Calculated properties

Calculations on a two-dimensional structure of C (+4% uniaxial strain in its plane, at right angles to a shortest lattice vector) with LCBOP (force field) yield a lowest optical phonon frequency at Γ (imaginary shown as negative) of 829.6 cm-1.